Compound  Space group  Method  Remark  Energy of mixing from Cu2ZnGeTe4 and Cu2ZnGeSe4 in the I-42m structure [meV/atom]
Cu2ZnGeTe2Se2  Fmm2  vdW-DF3-opt2  doubtful: it includes the strain energy of another functional's geometry  19.92